Simulation summary

Zn$_2$CuLuTe$_4$ (space group R3m, rhombohedral)
functional: HSE06 with spin-orbit coupling where it matters, over all directions
electron effective mass: 0.29 mₑ

Sr$_4$Sb$_2$Se (space group Cc, monoclinic), carriers: both
functional: HSE06 with spin-orbit coupling where it matters, over all directions
electron effective mass: 0.34 mₑ

NbAgS$_2$ (space group R3m, rhombohedral), carriers: both
functional: HSE06 with spin-orbit coupling where it matters, over all directions
electron effective mass: 0.34 mₑ

Sb2O3 (space group Fd-3m)
functional: HSE06 with spin-orbit coupling where it matters, over all directions
electron effective mass: 0.62 mₑ

BaGeF$_6$ (space group R$\bar{3}$m, rhombohedral)
functional: HSE06 with spin-orbit coupling where it matters, over all directions
electron effective mass: 0.59 mₑ

Mg$_2$LiGeO$_3$N (space group Pmn2$_1$, orthorhombic)
functional: r2SCAN meta-GGA
electron effective mass: 0.38 mₑ

Al$_3$InO$_6$ (space group Pna2$_1$, orthorhombic)
functional: r2SCAN, without spin-orbit coupling, over all directions
electron effective mass: 0.38 mₑ

ScIn5Se3S6 (space group P63cm), carriers: electrons
functional: HSE06 with spin-orbit coupling where it matters, over all directions
electron effective mass: 0.45 mₑ

SnScS$_3$ (space group R$\bar{3}$, rhombohedral)
functional: r2SCAN+rVV10, without spin-orbit coupling, over all directions
electron effective mass: 0.72 mₑ

InAs$_7$Se$_{12}$ (space group Pmc2$_1$, orthorhombic), carriers: electrons
functional: HSE06 with spin-orbit coupling where it matters, over all directions
electron effective mass: 0.37 mₑ

Ca$_2$OCl$_2$ (space group Ibam, orthorhombic)
functional: r2SCAN, without spin-orbit coupling, over all directions
electron effective mass: 0.71 mₑ

Cd$_2$BaP$_2$ (space group P$\bar{3}$m1, trigonal)
functional: r2SCAN, over all directions
electron effective mass: 0.19 mₑ

PbLa2S4 (space group I-42d)
functional: r2SCAN+rVV10, without spin-orbit coupling
electron effective mass: 0.67 mₑ

Mg$_4$Se$_3$S (space group R3m, rhombohedral)
functional: r2SCAN+rVV10, without spin-orbit coupling, over all directions
electron effective mass: 0.49 mₑ

GaLi$_2$GeO$_3$N (space group Ama2, orthorhombic)
functional: r2SCAN meta-GGA
electron effective mass: 0.38 mₑ

PtGeTe (space group P2$_1$3, cubic), carriers: electrons
functional: HSE06 with spin-orbit coupling where it matters, over all directions
electron effective mass: 0.88 mₑ

ScSbTe$_2$I$_2$ (space group C2/m, monoclinic), carriers: electrons
functional: HSE06 with spin-orbit coupling where it matters, over all directions
electron effective mass: 0.50 mₑ

CaCd2P2 (space group P-3m1)
functional: HSE06 with spin-orbit coupling where it matters
electron effective mass: 0.15 mₑ

Sr2TeF2 (space group I4/mmm)
functional: r2SCAN, without spin-orbit coupling, over all directions
electron effective mass: 1.15 mₑ

ZnSi2As2 (space group I41/amd)
functional: HSE06 with spin-orbit coupling where it matters, over all directions
electron effective mass: 0.14 mₑ

Mg$_7$NaK$_6$H$_8$F$_{13}$ (space group Pmm2, orthorhombic)
functional: r2SCAN, without spin-orbit coupling, over all directions
electron effective mass: 0.80 mₑ

β-SrBr$_2$ (space group Fm$\bar{3}$m, cubic)
functional: r2SCAN, without spin-orbit coupling, over all directions
electron effective mass: 0.34 mₑ

In$_3$CdAsSe$_4$ (space group P3m1, trigonal)
functional: HSE06 with spin-orbit coupling where it matters, over all directions
electron effective mass: 0.10 mₑ

Cs2Cd3Te4 (space group Ibam), carriers: both
functional: HSE06 with spin-orbit coupling where it matters
electron effective mass: 0.20 mₑ